Computed values

Formula & Symmetry & Case & Method & Remark & Result & observed \\
\hline
InGaSSe & Pm & - & r²SCANh & - & theoretical band gap 1.85 eV & - \\
ZnSb (zinc monoantimonide) & P$\bar{1}$ & - & DFT-HSE06 & doubtful: it includes the strain energy of another functional's geometry & formation energy -0.08 eV/atom & ZnSb (Pbca): formation enthalpy -3.5 kcal/mol, or -0.0759 eV/atom (298 K) \\
WRu$_3$ intermetallic & Pmm2 & - & MACE-MPA-0 (machine-learned potential) & - & elastic Debye temperature 443.5 K & - \\
Ag2Cu3Al2 & C2/m & - & DFT-HSE06 & - & volume 14.3 Å³/atom & - \\
niobium tungsten titanium carbide NbWTiC$_3$ & Amm2 & - & DFT-PBEsol & doubtful & resistivity at 300 K 88.8 μΩ cm & - \\
cesium vanadium sulfide CsVS$_2$ & C2/c & uniaxial [010] strain of -2% & SevenNet-l3i5 (machine-learned potential) & - & volume 31.7 Å³/atom & - \\
RuPt intermetallic & P4/mmm & constrained to the FePt lattice & r²SCAN-L & - & density of states within about 0.2 eV of the Fermi level 1.359 states/eV per atom; mean Fermi velocity 4.866 10⁵ m/s & - \\
BaCdOS & P63mc & - & SevenNet-l3i5 (machine-learned potential) & without LO-TO splitting & highest zone-center phonon 486 cm-1 & - \\
BiSbIn$_2$O$_6$ & R3 & - & DFT-HSE06 & - & theoretical band gap 4.21 eV & - \\
CaO2 & Pna21 & -3% biaxial strain in the (001) plane & DFT-r2SCAN & without LO-TO splitting & highest zone-center phonon 892 cm-1 & - \\
KAlTe2 & C2/c & - & LC-ωPBE & - & theoretical band gap 7.42 eV & - \\
Li2MgBr4 & Cmmm & - & DFT-r2SCAN & - & volume 23.7 Å³/atom & - \\